Simulation summary

formula; method; remark; result
P42/mnm GeO2(110) on P42/mnm MnO2(110), fit 2; r²SCAN+rVV10; -; "ideal work of separation (W_sep) 2.96 J/m2; shortest interatomic distance across the interface 1.90 Å; interface dipole barrier 0.531 eV"
R-3m NaN3(01-12) on P63/mmc InSe(0001); r²SCAN+rVV10; -; "ideal work of separation (W_sep) 0.232 J/m2; shortest interatomic distance across the interface 3.18 Å; interface dipole barrier 0.00645 eV"
P-3m1 MgBr2(0001) on I4/m Ga2Te5(100); r²SCAN+rVV10; -; "ideal work of separation (W_sep) 0.142 J/m2; shortest interatomic distance across the interface 3.83 Å; interface dipole barrier -0.0711 eV"
orthorhombic TiSi(001)/monoclinic HfO2(10-1); r²SCAN+rVV10; this method failed a lab check: work of separation; ideal work of separation (W_sep) 1.38 J/m2
cubic Si(100)/orthorhombic Gd3NbO7(010); r²SCAN+rVV10; -; "ideal work of separation (W_sep) 1.31 J/m2; shortest interatomic distance across the interface 1.67 Å; interface dipole barrier 1.28 eV"
Re(0001) on top of YF3(111); r²SCAN+rVV10; this method failed a lab check: a work of adhesion's change between two substrates; "separation work 0.710 J/m2; W_ad (capped at 2γ_metal) 0.713 J/m2; Young–Dupré contact angle 141 °"
tetragonal RuO2(100)/cubic Li2Te(111), coincidence cell 3; r²SCAN+rVV10; this method failed a lab check: work of separation; ideal work of separation (W_sep) 0.598 J/m2
rhombohedral LaCuO3(11-20)/cubic ZnS(110); r²SCAN+rVV10; this method failed a lab check: work of separation; ideal work of separation (W_sep) 1.31 J/m2
trigonal Nd2O2Se(0001)/rhombohedral Al2O3(0001); r²SCAN+rVV10; -; "ideal work of separation (W_sep) 1.84 J/m2; shortest interatomic distance across the interface 1.79 Å; interface dipole barrier -0.991 eV"
cubic Li2S(110)/cubic PbTiO3(100), coincidence cell 2; r²SCAN+rVV10; -; "ideal work of separation (W_sep) 1.15 J/m2; shortest interatomic distance across the interface 2.05 Å; interface dipole barrier 0.402 eV"
Fm-3m Pt(100) on Cmcm ZrSi2(010), fit 3; r²SCAN+rVV10; -; "ideal work of separation (W_sep) 5.29 J/m2; shortest interatomic distance across the interface 2.32 Å; contact potential across the interface 0.421 eV"
cubic BaS(100)/cubic SnTe(100), coincidence cell 2; r²SCAN+rVV10; -; "ideal work of separation (W_sep) 0.454 J/m2; shortest interatomic distance across the interface 2.66 Å; interface dipole barrier -0.904 eV"
trigonal MgO2H2(0001)/cubic HfO2(111); r²SCAN+rVV10; -; "ideal work of separation (W_sep) 0.410 J/m2; shortest interatomic distance across the interface 1.91 Å; interface dipole barrier -0.626 eV"
tetragonal Tb2O2Te(103)/cubic SnF3(110); r²SCAN+rVV10; -; "ideal work of separation (W_sep) 1.03 J/m2; shortest interatomic distance across the interface 2.22 Å; interface dipole barrier -1.76 eV"
trigonal MgI2(01-11)/tetragonal AlInP2(100) [zincblende (110)]; r²SCAN+rVV10; -; "ideal work of separation (W_sep) 0.484 J/m2; shortest interatomic distance across the interface 2.56 Å; interface dipole barrier -0.263 eV"
cubic Rh(111)/tetragonal CuAl2(110); r²SCAN+rVV10; -; "ideal work of separation (W_sep) 4.73 J/m2; shortest interatomic distance across the interface 2.31 Å; contact potential across the interface 0.716 eV"